Calculated properties

vdW-DF3-opt2 run on ScSe5 [Cmcm], sheet, 2 layers finished: theoretical E_gap = 0.00 eV
r2SCAN+D3(BJ) run on Pd3Se4 (110) surface [C2/m], film thickness 10.9 Å finished: theoretical E_gap = 0.00 eV
r2SCAN meta-GGA run on Ta5Ru6Ni [Immm], (001) surface, 6.4 Å film finished: mean nearest-neighbour (NN) spacing = 2.612 angstrom, extent of the slab's atomic coordinates along the surface normal = 4.544 angstrom, minimum interatomic distance = 2.588 angstrom
r2SCAN meta-GGA run on ThCr2Si2-type LaCo2Si2 [I4/mmm], v_Si⁰ defect, 25-site supercell finished: average DOS within approximately ±0.4 eV of the Fermi level = 0.669 states/eV per atom
DFT (PBEsol) run on MoIr2Al (110) surface [P4/mmm], film thickness 4.0 Å finished: specific surface energy = 2.96 J/m^2
PBEsol+DMFT run on VTaC2 [C2/m] finished: largest persistent d-electron local moment in the paramagnet = 0.195 Bohr magnetons, max. d-shell μ_inst = 1.772 Bohr magnetons, quasiparticle mass enhancement = 1.187
HSE06 hybrid DFT run on Rb2CdF4 (001) surface [I4/mmm], film thickness 13.8 Å finished: electron affinity (EA) = 1.18 eV
DFT (PBEsol) run on Sc3S2 [R-3c] (remark: without LO-TO splitting) finished: ω_max(Γ) = 381 cm^-1
N12 run on ordered Cd0.5Zn0.5S (110) surface [Pmc21], film thickness 3.4 Å (remark: doubtful: it includes the strain energy of another functional's geometry) finished: specific surface energy = 0.22 J/m^2
HSE12s run on RhHg2 [P4/mmm] finished: average DOS within approximately ±0.4 eV of the Fermi level = 0.281 states/eV per atom
r2SCAN meta-GGA run on rutile GeO2 [P42/mnm], Co_Ge defect, 1 in every 16 substituted finished: theoretical energy gap between occupied and unoccupied states = 0.549 eV
DFT (PBEsol) run on Sr2AsI, (11-20) thin film, ~9 Å thick, indexed on the ordered crystal's axes, outermost As replaced by Sb finished: mean nearest-neighbour (NN) spacing = 3.111 angstrom, vertical distance between the top and bottom atoms = 7.434 angstrom, nearest-neighbour separation between a substitutional atom and the host film = 3.149 angstrom